Task: estimate the DFT-r2SCAN result for beta-NbPd3 (space group Pmmn, No. 59).
Answer: energy of formation -0.44 eV per atom

Task: estimate the r²SCAN+U, under hydrostatic pressure result for 2H-CuAlO2 (space group P63/mmc).
Answer: bulk modulus under hydrostatic pressure 179 GPa